Simulation summary

- Na2In(CO3)(PO4) (P21/m): r2SCAN with spin–orbit coupling SOC-induced valence-band spin splitting 0.00 meV, coefficient α of the SOC-induced valence-band spin splitting 0.00 eV Å, spin splitting of the conduction band 0.00 meV, k-linear conduction-band spin-splitting coefficient 0.00 eV Å
- rhombohedral FeZnBi2O6 (R3, No. 146): r2SCAN+U Bi 6s PDOS per atom integrated over occupied states 1.7, centroid of the occupied Bi 6s PDOS (E_VBM = 0) -8.61 eV, Bi 6p PDOS per atom integrated over occupied states 1.3, centroid of the occupied Bi 6p PDOS (E_VBM = 0) -4.08 eV, Zn 3d PDOS per atom integrated over occupied states 9.9, centroid of the occupied Zn 3d PDOS (E_VBM = 0) -4.98 eV
- cubic Eu3S4 (I-43d, No. 220): r²SCAN logarithmic volume derivative of the magnetic moment 0.08, bulk modulus (K) 66.2 GPa; vs expt.: bulk modulus = 92 GPa (single crystal)
- rhombohedral GaCuPdLa (R3m, No. 160): r²SCAN ρλ figure of merit along the worst transport axis 36.0 ×10⁻¹⁶ Ω m²
- tetragonal Sc2La2As2O (I4/mmm, No. 139): r²SCAN unscreened plasma frequency 2.64 eV, √⟨v_F²⟩ 2.91 ×10⁵ m/s, product of resistivity and mean free path 22.5 ×10⁻¹⁶ Ω m², minimum plasma energy ħω_p 1.94 eV, maximum plasma frequency 2.94 eV, ρ × λ (best axis) 19.2 ×10⁻¹⁶ Ω m²
- BiFe(BO3)2 (R-3): r2SCAN+U O quadrupolar coupling constant CQ (absolute value) 4.12 MHz, highest zero-field quadrupole resonance frequency of the O nuclei 1.20 MHz
- tetragonal PtMn4Zr5 (P4/mmm, No. 123): r²SCAN mean atomic volume 19 A^3/atom
- rhombohedral PbK6F8 (R-3, No. 148): r²SCAN electron DOS mass mde 2.5 m_0, 300 K effective density of conduction-band states NC 1e+20 cm⁻³, spacing of the two lowest CBs 0.51 eV, effective hole mass 34 m_0, density of states effective mass of holes 27 m_0, valence band effective density of states Nv at room temperature 3.5e+21 cm⁻³
- orthorhombic CH4N3Rb (Pnma, No. 62): r2SCAN+rVV10 energy offset between the first and second valence bands 0.17 eV
- antiperovskite InCe3C: r²SCAN partial DOS of Ce 5d states at EF per eV and Ce atom 0.49, partial DOS of Ce 4f states at EF per eV and Ce atom 0.99, partial DOS of In 5s states at EF per eV and In atom 0.007, partial DOS of In 5p states at EF per eV and In atom 0.23, partial DOS of C 2p states at EF per eV and C atom 0.025
- K2UAs2Se6 (P-1): r2SCAN+rVV10 centroid of the occupied As 4s PDOS (E_VBM = 0) -10.29 eV, As 4p PDOS per atom integrated over occupied states 2.7, Se 4p PDOS per atom integrated over occupied states 4.5, centroid of the occupied Se 4p PDOS (E_VBM = 0) -2.29 eV
- tetragonal Mn2Rb3I2Cl5 (I4/mmm, No. 139): r2SCAN+U+rVV10 average Bader volume of Rb 27.3 Å^3, average Bader volume of Mn 11.6 Å^3, average Bader volume of I 53.9 Å^3, average Bader volume of Cl 29.3 Å^3
- tetragonal ordered W0.5Mo0.5Cr7 (P4/mmm, No. 123): r²SCAN average Bader volume of W 18.7 Å^3, average Bader volume of Mo 17.1 Å^3, average Bader volume of Cr 12.6 Å^3
- orthorhombic Cu5Pd6P (Immm, No. 71): r²SCAN principal EFG component Vzz at the P site 1.80 ×10²¹ V/m², EFG asymmetry parameter η at the P site 0.33
- trigonal Cu7Pt4Rh (P-3m1, No. 164): r²SCAN N(EF) 0.47 per eV per atom
- cubic PdIrHfSc (F-43m, No. 216): r²SCAN reflectance at 450 nm 29 %, reflectance at 550 nm 41 %, reflectance at 633 nm 59 %, reflectance at 650 nm 61 %